When vanadium monosulfide [P63/mmc] is calculated with r2SCAN shifted to the HSE06 gap, the n∞ is 2.99, the ε∞ is 8.93, the n at 589 nm is 3.30, the birefringence Δn at long wavelengths is 0.228, the birefringence (λ = 589 nm) is 0.318 and the Abbe coefficient is 6.5.
We ran r2SCAN+rVV10 shifted to the HSE06 gap on TlGa2Cl8 [C2/m] and found that its n∞ is 2.18, its ε∞ is 4.76, its n at 589 nm is 2.25, its birefringence Δn at long wavelengths is 0.433, its birefringence (λ = 589 nm) is 0.614 and its direct absorption onset at α = 1 μm⁻¹ is 0.96 eV.
We ran r2SCAN+U shifted to the HSE06 gap on RaCe2VO5 [Immm] and found that its n∞ is 2.38, its ε∞ is 5.65, its n at 589 nm is 2.54, its birefringence Δn at long wavelengths is 0.292, its birefringence (λ = 589 nm) is 0.491 and its direct absorption onset at α = 1 μm⁻¹ is 1.29 eV.
We ran r2SCAN+rVV10 shifted to the HSE06 gap on AuP10 [P-1] and found that its n∞ is 3.21, its ε∞ is 10.3, its n at 589 nm is 3.82, its birefringence Δn at long wavelengths is 0.433, its birefringence (λ = 589 nm) is 0.941 and its direct absorption onset at α = 1 μm⁻¹ is 1.69 eV.
We ran r2SCAN shifted to the HSE06 gap on Rb2TaOF5 [I4mm] and found that its n∞ is 1.50, its ε∞ is 2.24, its n at 589 nm is 1.51, its birefringence Δn at long wavelengths is 0.083, its birefringence (λ = 589 nm) is 0.089 and its Abbe coefficient is 68.
We ran r2SCAN+rVV10 shifted to the HSE06 gap on SrBiSe3 [P212121] and found that its n∞ is 3.47, its ε∞ is 12.0, its n at 589 nm is 4.12, its birefringence Δn at long wavelengths is 0.745, its birefringence (λ = 589 nm) is 1.197 and its direct absorption onset at α = 1 μm⁻¹ is 1.15 eV.
We ran r2SCAN shifted to the HSE06 gap on strontium oxide [P63/mmc] and found that its n∞ is 1.84, its ε∞ is 3.38, its n at 589 nm is 1.87, its birefringence Δn at long wavelengths is 0.000, its birefringence (λ = 589 nm) is 0.002 and its Abbe coefficient is 36. As measured, SrO (Fm-3m) has an electronic permittivity of 3.31 (square of refractive index). As measured, SrO (rock-salt, Fm-3m) has a refractive index of 1.87 (at 589 nm).
When cobaltite (cobalt sulfarsenide) is calculated with r2SCAN shifted to the HSE06 gap, the n∞ is 3.95, the ε∞ is 15.6, the n at 589 nm is 5.01, the birefringence Δn at long wavelengths is 0.010, the birefringence (λ = 589 nm) is 0.078 and the direct absorption onset at α = 1 μm⁻¹ is 2.13 eV.
When Na3As [P63cm] is calculated with r2SCAN shifted to the HSE06 gap, the n∞ is 2.75, the ε∞ is 7.54, the n at 589 nm is 3.10, the birefringence Δn at long wavelengths is 0.026, the birefringence (λ = 589 nm) is 0.182 and the direct absorption onset at α = 1 μm⁻¹ is 0.79 eV.
When MgAl2Si6O16 [P1] is calculated with r2SCAN shifted to the HSE06 gap, the n∞ is 1.46, the ε∞ is 2.14, the n at 589 nm is 1.47, the birefringence Δn at long wavelengths is 0.017, the birefringence (λ = 589 nm) is 0.018 and the Abbe coefficient is 81.
We ran r2SCAN shifted to the HSE06 gap on langasite-type lanthanum gallogermanate and found that its n∞ is 1.89, its ε∞ is 3.56, its n at 589 nm is 1.91, its birefringence Δn at long wavelengths is 0.008, its birefringence (λ = 589 nm) is 0.007 and its Abbe coefficient is 45.
When PbZrO3 [Pnma] is calculated with r2SCAN shifted to the HSE06 gap+SOC, the n∞ is 2.41, the ε∞ is 5.83, the n at 589 nm is 2.53, the birefringence Δn at long wavelengths is 0.029, the birefringence (λ = 589 nm) is 0.032 and the Abbe coefficient is 17. Measurements on PbZrO3 (Pbam) find a refractive index of 2.16 (at 589 nm, least principal value) and an electronic permittivity of 4.8.
When RhTe6Cl3 [R-3c] is calculated with r2SCAN shifted to the HSE06 gap+SOC, the n∞ is 3.26, the ε∞ is 10.6, the n at 589 nm is 4.02, the birefringence Δn at long wavelengths is 0.221, the birefringence (λ = 589 nm) is 0.383 and the direct absorption onset at α = 1 μm⁻¹ is 1.61 eV.
When Sr3Te2O9 [P63/mmc] is calculated with r2SCAN shifted to the HSE06 gap, the n∞ is 1.85, the ε∞ is 3.43, the n at 589 nm is 1.88, the birefringence Δn at long wavelengths is 0.015, the birefringence (λ = 589 nm) is 0.016 and the Abbe coefficient is 44.
We ran r2SCAN shifted to the HSE06 gap on NaCa3SbO6 [R-3c] and found that its n∞ is 1.80, its ε∞ is 3.26, its n at 589 nm is 1.83, its birefringence Δn at long wavelengths is 0.015, its birefringence (λ = 589 nm) is 0.016 and its Abbe coefficient is 46.
We ran r2SCAN shifted to the HSE06 gap on magnesium orthogermanate [Fddd] and found that its n∞ is 1.73, its ε∞ is 2.98, its n at 589 nm is 1.75, its birefringence Δn at long wavelengths is 0.071, its birefringence (λ = 589 nm) is 0.075 and its Abbe coefficient is 49. When Mg2GeO4 (spinel, Fd-3m) is measured, the refractive index is 1.768 (at 589 nm).
We ran r2SCAN shifted to the HSE06 gap on magnesium tetraphosphide [P41212] and found that its n∞ is 3.00, its ε∞ is 8.98, its n at 589 nm is 3.46, its birefringence Δn at long wavelengths is 0.035, its birefringence (λ = 589 nm) is 0.000 and its direct absorption onset at α = 1 μm⁻¹ is 2.14 eV.
When RbNaTeCl6 [P312] is calculated with r2SCAN shifted to the HSE06 gap+SOC, the n∞ is 1.87, the ε∞ is 3.51, the n at 589 nm is 1.97, the birefringence Δn at long wavelengths is 0.003, the birefringence (λ = 589 nm) is 0.007 and the Abbe coefficient is 11.
We ran r2SCAN+rVV10 shifted to the HSE06 gap on In2SiSe3 [P-1] and found that its n∞ is 3.21, its ε∞ is 10.3, its n at 589 nm is 3.73, its birefringence Δn at long wavelengths is 0.445, its birefringence (λ = 589 nm) is 0.342 and its direct absorption onset at α = 1 μm⁻¹ is 1.18 eV.
We ran r2SCAN+rVV10 shifted to the HSE06 gap on RbLaTeCl2 [Cmcm] and found that its n∞ is 2.09, its ε∞ is 4.36, its n at 589 nm is 2.22, its birefringence Δn at long wavelengths is 0.289, its birefringence (λ = 589 nm) is 0.406 and its direct absorption onset at α = 1 μm⁻¹ is 1.88 eV.
When Fr2CoSe2 [Ibam] is calculated with r2SCAN+rVV10 shifted to the HSE06 gap, the n∞ is 2.09, the ε∞ is 4.36, the n at 589 nm is 2.20, the birefringence Δn at long wavelengths is 0.153, the birefringence (λ = 589 nm) is 0.218 and the Abbe coefficient is 11.
When Sr2CrOsO6 [R-3] is calculated with r2SCAN+U shifted to the HSE06 gap, the n∞ is 2.34, the ε∞ is 5.49, the n at 589 nm is 2.48, the birefringence Δn at long wavelengths is 0.012, the birefringence (λ = 589 nm) is 0.013 and the direct absorption onset at α = 1 μm⁻¹ is 3.18 eV.
We ran r2SCAN+rVV10 shifted to the HSE06 gap on CaHCl3 [P21/c] and found that its n∞ is 1.74, its ε∞ is 3.04, its n at 589 nm is 1.77, its birefringence Δn at long wavelengths is 0.175, its birefringence (λ = 589 nm) is 0.186 and its Abbe coefficient is 46.
We ran r2SCAN shifted to the HSE06 gap on BaAg2CuV2O8 [P-1] and found that its n∞ is 2.09, its ε∞ is 4.38, its n at 589 nm is 2.16, its birefringence Δn at long wavelengths is 0.057, its birefringence (λ = 589 nm) is 0.065 and its Abbe coefficient is 22.
We ran r2SCAN shifted to the HSE06 gap+SOC on AuAsF6 [Ia-3] and found that its n∞ is 1.63, its ε∞ is 2.65, its n at 589 nm is 1.68, its direct absorption onset at α = 1 μm⁻¹ is 2.53 eV, its calculated absorption edge offset above Eg is 0.47 eV and its direct absorption onset at α = 10 μm⁻¹ is 5.44 eV.
We ran r2SCAN shifted to the HSE06 gap on FrAgH2 [Fd-3m] and found that its n∞ is 2.18, its ε∞ is 4.74, its n at 589 nm is 2.30, its Abbe coefficient is 12, its direct absorption onset at α = 1 μm⁻¹ is 3.42 eV and its calculated absorption edge offset above Eg is 0.05 eV.
When ordered NaI0.2Cl0.8 [I4/m] is calculated with r2SCAN+rVV10 shifted to the HSE06 gap, the n∞ is 1.65, the ε∞ is 2.74, the n at 589 nm is 1.68, the birefringence Δn at long wavelengths is 0.000, the birefringence (λ = 589 nm) is 0.000 and the Abbe coefficient is 40.
We ran r2SCAN+rVV10 shifted to the HSE06 gap on Cr2S2ICl [Pmm2] and found that its n∞ is 2.74, its ε∞ is 7.52, its n at 589 nm is 2.98, its birefringence Δn at long wavelengths is 0.468, its birefringence (λ = 589 nm) is 0.448 and its direct absorption onset at α = 1 μm⁻¹ is 1.48 eV.
We ran r2SCAN+U shifted to the HSE06 gap on CoMnFeO4 [P4122] and found that its n∞ is 2.20, its ε∞ is 4.83, its n at 589 nm is 2.34, its birefringence Δn at long wavelengths is 0.200, its birefringence (λ = 589 nm) is 0.270 and its direct absorption onset at α = 1 μm⁻¹ is 2.35 eV.
When Na4PbCl6 [Cmcm] is calculated with r2SCAN shifted to the HSE06 gap+SOC, the n∞ is 1.78, the ε∞ is 3.17, the n at 589 nm is 1.83, the birefringence Δn at long wavelengths is 0.062, the birefringence (λ = 589 nm) is 0.069 and the Abbe coefficient is 24.
When Li3NiIn2O6 [C2/m] is calculated with r2SCAN+U shifted to the HSE06 gap, the n∞ is 2.08, the ε∞ is 4.34, the n at 589 nm is 2.26, the birefringence Δn at long wavelengths is 0.171, the birefringence (λ = 589 nm) is 0.139 and the direct absorption onset at α = 1 μm⁻¹ is 2.21 eV.
When CsCN5 [P21/c] is calculated with r2SCAN shifted to the HSE06 gap, the n∞ is 1.79, the ε∞ is 3.19, the n at 589 nm is 1.86, the birefringence Δn at long wavelengths is 0.142, the birefringence (λ = 589 nm) is 0.207 and the Abbe coefficient is 13.